Simulation summary

Q: What does DFT-r2SCAN give for SbO₂F [Cc] (remark: signs depend on the cell's orientation)?
A: The piezoelectric coefficient e31 is -0.14 C/m², the piezoelectric coefficient e32 is 0.12 C/m², the piezoelectric coefficient e33 is 0.23 C/m² and the piezoelectric coefficient e35 is 0.54 C/m².